Simulation summary

r²SCAN+rVV10 gives the band of the bend of CH bonded to two C and O (mixed with the umbrella of CH3 bonded to C; 6 modes per cell) at the reacting site after the step O-H* + Hf(OiPr)4 → O-Hf(OiPr)3* + iPrOH on Q³ α-cristobalite SiO2(101) surface (4.9 SiOH nm⁻²) (cell area 1.6 nm²) (remark: such values missed their lab check in r2SCAN+rVV10; the product may have lower forms) a harmonic vibrational frequency of the band's lowest mode of 1346 cm-1, a harmonic vibrational frequency of the band's highest mode of 1368 cm-1, a vibrational wavenumber (harmonic, probing field normal to the surface) of 1355 cm-1 and a band position (harmonic, electric vector parallel to the surface) of 1360 cm-1.